First-principles data

formula  symmetry  case  theory  remark  result
InGaAs₂  P3m1  neutral indium vacancy (site 1 of 3), 48 atoms per supercell, pure elements as reference  MACE-MPA-0 (machine-learned potential)  -  E_f 2.15 eV
rhombohedral graphite (carbon)  R3̄m  neutral interstitial oxygen atom, 32 atoms per supercell, pure elements as reference  SevenNet-0 (machine-learned potential)  doubtful: it includes the strain energy of another functional's geometry  E_f 1.89 eV
Cr₂In  I4/mmm  (110) surface plane, film thickness 10.6 Å  r2SCAN+rVV10  -  workfunction 4.74 eV
Mg₂SnS₃  P3̄m1  -  PET-OMat-S (machine-learned potential)  -  cell volume per atom 20.3 Å³/atom
2H-MoSSe  P6₃mc  substitutional iodine on the selenium site, 25% I doping, +1.5% biaxial strain in the (0001) plane  PBE+D3(BJ)  -  cell parameter a 3.260 Å; lattice constant c 12.58 Å; mean dopant-site bond length (CN = 3) 2.834 Å; lattice volume change on a per-atom basis 2.219 %
In₂GaAlP₄  P3m1  (112̄0) surface plane, film thickness 4.0 Å  GGA-PBE  -  average nearest-neighbor distance ⟨d_NN⟩ 2.387 Å; slab thickness between the outermost nuclei 2.709 Å; minimum distance between any two atoms 2.310 Å
HfSiC₂  R3m  neutral silicon-on-hafnium antisite defect, 28-atom supercell  GGA-PBE  -  average nearest-neighbor outward relaxation at the defect site -0.184 Å; largest atomic shift in the host crystal 0.223 Å
KAgBr₂  P3̄m1  neutral silver-on-potassium antisite defect, 36-atom supercell  GGA-PBEsol  -  average nearest-neighbor outward relaxation at the defect site -0.170 Å; largest atomic shift in the host crystal 0.213 Å
AlGaIn₂O₆  R3  -  GW (G0W0@PBE)  -  theoretical band gap E_g 3.78 eV
Ru₂CoCuAl₈  P4/mmm  -  r²SCAN  -  average DOS within approximately ±0.4 eV of the Fermi level 0.318 states/eV per atom; G_H 74.71 GPa; Hill-averaged Young's modulus 187.5 GPa; highest Gamma-point phonon wavenumber of the calculated cell 458.0 cm-1
ferroelectric LiNbO3  R3c  W substituting for Nb, 1 in 8  SCAN  doubtful  M_tot per cell 0.333 μ_B; largest atomic spin magnetic moment 0.201 μ_B
carobbiite (potassium fluoride)  -  neutral fluorine vacancy, 32-atom supercell  GGA-PBEsol  -  M_tot per cell 1 μ_B; largest atomic spin magnetic moment 0.015 μ_B